Simulation summary

[CHGNet 0.3.0 (machine-learned potential)] L21 MnCo₂Al, biaxially strained by -1.2% in the (111) plane: lowest zone-center optical phonon frequency (negative if imaginary) = 161.6 cm-1
[PET-OMAD-S (machine-learned potential)] hexagonal Ti₆Si₂As [P6̄2m]: lowest zone-center optical phonon frequency (negative if imaginary) = 126.6 cm-1
[DFT-PBEsol] tetragonal BaIn₄GeSi₂ [P4/mmm]: lowest zone-center optical phonon frequency (negative if imaginary) = 35.55 cm-1
[DFT-HSE06] cubic In₂MnCdF₆ [Fm3̄m], at the lattice parameters of In₂MnZnF₆: lowest zone-center optical phonon frequency (negative if imaginary) = -86.67 cm-1
[DFT-PBEsol] tetragonal Be₂SnGeP₄ [I4̄], biaxially strained by -1% in the (001) plane: lowest zone-center optical phonon frequency (negative if imaginary) = 110.5 cm-1
[PET-OMat-S (machine-learned potential)] tetragonal LiZn₂ScSe₄ [I4̄2m], at p = 1 GPa: lowest zone-center optical phonon frequency (negative if imaginary) = 64.94 cm-1
[DFT-r2SCAN] orthorhombic Sr₂Mg₃O₅ [Immm]: lowest zone-center optical phonon frequency (negative if imaginary) = -89.70 cm-1
[DFT-HSE06] trigonal Hg₂Be₄S₃Se₃ [P3m1]: lowest zone-center optical phonon frequency (negative if imaginary) = 26.91 cm-1
[DFT-r2SCAN] rhombohedral In₂Ga₃P₄Sb [R3m], biaxially strained by -0.8% in the (0001) plane: lowest zone-center optical phonon frequency (negative if imaginary) = 39.45 cm-1
[AM05] Ca3N2 [P-3m1]: lowest zone-center optical phonon frequency (negative if imaginary) = 120.4 cm-1
[SevenNet-0 (machine-learned potential)] orthorhombic K₂TlCl₃ [Immm], (100) in-plane biaxial strain of +1.5%, no out-of-plane cell relaxation: lowest zone-center optical phonon frequency (negative if imaginary) = 35.31 cm-1
[DFT (LDA)] rhombohedral NbS₂ [R3̄m]: lowest zone-center optical phonon frequency (negative if imaginary) = 229.8 cm-1
[DFT-r2SCAN] Eu3Mg2Cu2P4 [P-3m1], on the lattice of Ba3Mg2Cu2P4: lowest zone-center optical phonon frequency (negative if imaginary) = 40.18 cm-1
[DFT-PBEsol] trigonal InAl₃SbAs₃ [P3m1], biaxially strained by -1.5% in the (101̄0) plane: lowest zone-center optical phonon frequency (negative if imaginary) = 32.95 cm-1
[DFT-r2SCAN] tetragonal Ca₄Mn₄Sn₃Ge [I4mm], at the lattice parameters of Sr₄Mn₄Sn₃Ge: lowest zone-center optical phonon frequency (negative if imaginary) = 61.24 cm-1
[MACE-MPA-0 (machine-learned potential)] AuRh [P-6m2]: lowest zone-center optical phonon frequency (negative if imaginary) = 63.57 cm-1